crystal & system & theory & remark & result \\
\hline
reaction of H$_2$O with Zn(OH)(SeH)(H$_2$O)$_2$ in water to give Zn(OH)$_2$(H$_2$O)$_2$ and SeH$_2$ & 1 M undissociated species in pure water, implicit solvent only & DLPNO-CCSD(T)/CBS//B3LYP-D4 plus ωB97M-V/SMD solvation & checked against only a few measurements & reaction free energy at 25 °C 62.0 kJ mol⁻¹ \\
solution-phase reaction H$_2$O + Sc(OH)$_2$(NHScF(OH)(H$_2$O))(H$_2$O) → Sc(OH)$_2$(NH$_2$)(H$_2$O) + ScF(OH)$_2$(H$_2$O) (H2O solvent) & 1 M undissociated species in pure water, implicit solvent only & ωB97M-V/SMD//B3LYP-D4 & checked against only a few measurements & reaction free energy at 25 °C -49.1 kJ mol⁻¹; electronic energy change of the reaction -22.8 kJ mol⁻¹ \\